DFT-PBEsol gives Ti2Zn3Rh3 (space group Fmmm) (remark: doubtful: the cell and its end members may not have kept one structure) a formation energy referenced to the Pm-3m phases of TiRh3 and TiZn3 of -94.17 meV per atom.